Crystal & Space group & Functional & net magnetization [μ_B/atom] \\
\hline
Sn2Cr3Se8 & C2/m & M06-SX & 0.68 \\